DFT results

- hafnium palladium nickel silicide (HfPdNi₂Si₄) (space group Pm): mBEEF (remark: doubtful: it includes the strain energy of another functional's geometry) ΔE_f -0.41 eV per atom
- ordered Mg₀.₂Hg₀.₈S (space group P6₃mc): PBEsol (remark: doubtful: two programs disagree under PBEsol) ΔE_f -0.42 eV per atom
- W-Co-Cu compound W₃Co₂Cu₃ (space group P6̄2m): MS1 (remark: doubtful: it includes the strain energy of another functional's geometry) ΔE_f 0.31 eV per atom
- Ce-Ag-Au-Sn compound Ce₂AgAuSn₂ (space group P3m1): PBEsol ΔE_f -0.60 eV per atom